First-principles data

1. initially bare Cu(110), then modified (added N: 2.8 per nm²), recoil ejection of N from the surface, kick along the outward normal to the N atom, which has 4 N-Cu bonds to the surface and lies 0.02 Å below the highest atom, 0.72 nm² cell at 0 K, one trajectory after a recoil of 5.247 eV: r2SCAN molecular dynamics atomic-sphere magnetic moment of the N at t = 110.26 fs 1.90 μ_B